First-principles data

Task: estimate the HSE06 hybrid DFT result for monoclinic GeCu₂O₄ (space group C2/c).
Answer: a-axis lattice constant 7.863 Å, cell length b 7.865 Å, lattice parameter c 9.913 Å, volumetric mass density 5.715 g cm⁻³, mean nearest-neighbour distance 1.816 Å and shortest Cu–neighbor distance in the first coordination shell 1.939 Å

Task: estimate the HSE06 hybrid DFT result for tetragonal ordered ZnSn₀.₅Si₀.₅As₂ (space group I4̄2m) (external pressure of 0.5 GPa).
Answer: a-axis lattice constant 5.696 Å, lattice parameter c 11.47 Å, volumetric mass density 5.151 g cm⁻³, mean nearest-neighbour distance 2.424 Å, shortest Zn–neighbor distance in the first coordination shell 2.451 Å and longest Zn–neighbour distance in the first coordination sphere 2.451 Å

Task: estimate the r2SCAN meta-GGA result for tetragonal Ta₅Mo (space group P4/mmm).
Answer: a-axis lattice constant 3.263 Å, lattice parameter c 9.902 Å, volumetric mass density 15.76 g cm⁻³, mean nearest-neighbour distance 2.815 Å and average bond length from Mo to its 8 closest atoms 2.787 Å

Task: estimate the r2SCAN meta-GGA result for hexagonal ordered Mg₀.₇₅Zn₀.₂₅O (space group P6̄m2).
Answer: a-axis lattice constant 3.477 Å, lattice parameter c 8.441 Å, volumetric mass density 3.802 g cm⁻³, mean nearest-neighbour distance 2.007 Å, shortest Mg–neighbor distance in the first coordination shell 2.007 Å and longest Mg–neighbour distance in the first coordination sphere 2.113 Å